* Cd3HgS3Se (Pm): B3PW91 theoretical minimum vertical band gap 1.605 eV